Computed values

GGA-PBE gives hexagonal Co6Ge6Ta [P6/mmm] (+1% uniaxial deformation along [1-100]) a lattice constant a of 5.055 Å, a lattice parameter c of 7.736 Å, a crystal density of 9.470 g/cm^3, an avg. NN distance rNN of 2.449 Å, a minimum first-shell coordination distance d_min of Ta of 2.593 Å and a maximum first-shell Ta–neighbour separation r_max of 3.177 Å.
rVV10 predicts that trigonal Ge2Te5Y2 [P-3m1] (-0.75% (0001) biaxial strain) has a lattice constant a of 4.332 Å, a lattice parameter c of 17.66 Å, a crystal density of 5.561 g/cm^3, an avg. NN distance rNN of 3.024 Å, a minimum first-shell coordination distance d_min of Y of 2.989 Å and a maximum first-shell Y–neighbour separation r_max of 3.244 Å.
GGA-PBEsol predicts that monoclinic P4PdZn [Pc] has a lattice constant a of 5.945 Å, a b lattice parameter of 4.849 Å, a lattice parameter c of 7.573 Å, a crystal density of 4.885 g/cm^3, an avg. NN distance rNN of 2.254 Å and an interaxial angle β in the conventional cell of 112.9 °.
GGA-PBE gives rhombohedral Pb3Si3Sn2 [R3m] a lattice constant a of 4.483 Å, a lattice parameter c of 44.68 Å, a crystal density of 6.041 g/cm^3, an avg. NN distance rNN of 2.722 Å, a minimum first-shell coordination distance d_min of Pb of 2.711 Å and a maximum first-shell Pb–neighbour separation r_max of 2.966 Å.
GGA-PBE gives orthorhombic ordered InP0.4As0.6 [Imm2] (+2% (010) biaxial strain) a lattice constant a of 4.397 Å, a b lattice parameter of 21.30 Å, a lattice parameter c of 6.210 Å, a crystal density of 4.917 g/cm^3, an avg. NN distance rNN of 2.634 Å and a minimum first-shell coordination distance d_min of In of 2.602 Å.
GGA-PBEsol predicts that rutile IrO2 (at a pressure of 8 GPa) has a lattice constant a of 4.437 Å, a lattice parameter c of 3.151 Å, a crystal density of 12.00 g/cm^3, an avg. NN distance rNN of 1.940 Å, a minimum first-shell coordination distance d_min of Ir of 1.940 Å and a maximum first-shell Ir–neighbour separation r_max of 1.979 Å. Experiment gives IrO2 (rutile, P42/mnm) at ambient pressure a = 4.49, c = 3.14 Å. Experiment gives IrO2 (tetragonal, P42/mnm) at ambient pressure a density of 11.72 g/cm³.
DFT-LDA gives L10 NiCu [P4/mmm] a lattice constant a of 2.439 Å, a lattice parameter c of 3.507 Å, a crystal density of 9.725 g/cm^3, an avg. NN distance rNN of 2.439 Å, a minimum first-shell coordination distance d_min of Ni of 2.439 Å and a maximum first-shell Ni–neighbour separation r_max of 2.460 Å.
GGA-PBEsol predicts that trigonal ordered Mg0.25Zn0.75O [P3m1] (+1.2% (11-20) biaxial strain) has a lattice constant a of 3.265 Å, a lattice parameter c of 10.47 Å, a crystal density of 4.946 g/cm^3, an avg. NN distance rNN of 1.977 Å, a minimum first-shell coordination distance d_min of Mg of 1.966 Å and a maximum first-shell Mg–neighbour separation r_max of 1.996 Å.